Calculated properties

crystal	space group	case	method	remark	result
OH-terminated m-HfO₂(1̄11) (terminal OH: 2.3 nm⁻², bridging OH: 2.3 nm⁻²)	-	Co atom (in C5H5Co; bonded to 5 C, and to 2 O of the surface) of the adsorbed product of the step O-H* + CoCp2 → O-Co(C5H5)* + CpH, coverage 0.76 per nm²	r²SCAN ΔSCF on r²SCAN+rVV10 geometries	its lab check passed, but had no case like this; its calibration, in a metal, may not carry over; the product may have lower forms; less sure, as electrons probably drifted into a level that the hole pulls down; about the mean of a spin-split line; less sure for a transition metal in a compound	Co 2p3/2 core ionization energy (relative to the vacuum level of the surface with no adsorbate, calibrated using one experimental peak) 784.77 eV
pristine Mo(110)	-	band of the rock of CH3 bonded to three Mo (mixed with the symmetric Mo-C stretch of CH3 bonded to three Mo; the lower in wavenumber of 2 such; one mode per cell) at the reacting site before the step Me* → CH2* + H* (earlier: Me is adsorbed alone), 1.1 nm² cell	r²SCAN+rVV10	such values missed their lab check in r2SCAN+rVV10	ν̃_harm 453 1/cm
α-cristobalite SiO2(101) with 4.9 single silanols per nm²	-	reaction O-MoCl4* + H2S → O-MoCl3(SH)* + HCl (co-reactant's ligand exchange; following O-H* + MoCl5 → O-MoCl4* + HCl; the grafted Mo is bonded to one O of the surface), 1.63 nm² cell	HSE06-D3(BJ)//r²SCAN+rVV10 with a CCSD(T) cluster correction	r2SCAN+rVV10 missed its lab check on barriers	forward barrier, highest climb from a minimum to a saddle point 0.76 eV; E_TS relative to separated reactants 0.06 eV; reverse activation energy, taken as the largest rise from a minimum to a saddle point 0.54 eV
a 2-atom Fe cluster on bare rutile TiO2(110)	-	lowest form found, unreacted with the surface	HSE06+D3(BJ)//r²SCAN+rVV10	the same calculation in r2SCAN+rVV10 missed its lab check; depends on the slab's thickness	average binding energy per atom of the supported cluster, free-atom reference (positive = bound) 2.50 eV
zinc blende GaAs	F4̄3m, cubic	substitutional O impurity at the As site next to a vacancy on the Ga sublattice (OAs–VGa), net spin 2 μB at charge 0 and 1 μB at charge -1	DD-r²SCAN	-	(0/-) charge transition level above the VBM 0.22 eV; (0/-) charge transition level below the CBM 1.13 eV
reaction Ti(N(CH3)2)2Cl2(g) + 3 SiH2I2(g) → TiSi2(s) + 2 CH3NCH2(g) + SiCl2(g) + H2(g) + 6 HI(g)	-	-	RPBE//rev-vdW-DF2	this method missed its lab check, putting depositions too far uphill	reaction energy (electronic) 7.63 eV; ΔG at 200 °C with each gas at 1 bar 3.29 eV; ΔG at 300 °C with each gas at 1 bar 2.53 eV; ΔG at 400 °C with each gas at 1 bar 1.76 eV
single Si vacancy in the near-interface region of Si₄O₅N₂ on (001)-oriented Si	-	2.1 Å into the Si from interface 1, at a site bonded to 4 Si	HSE	one site in one model	net spin magnetic moment in charge state +2 0.00 μB; shortest Si···Si separation across the vacancy, charge state +2 2.52 Å
Si₂N₂O	Cmc2₁, orthorhombic	Au at an interstitial site (Auᵢ), in the lowest form on its migration path	r²SCAN	not checked against measurements	minimum eigenvalue of the elastic dipole tensor P(q = +1), electron chemical potential at the VBM (positive for a defect that expands the host) 0.2 eV; elastic dipole P_mid (intermediate eigenvalue, positive for outward expansion of the crystal), charge +1, E_F = VBM 1.1 eV; maximum eigenvalue of the elastic dipole tensor P_ij for q = +1 and E_F = E_VBM (positive = expansive) 2.3 eV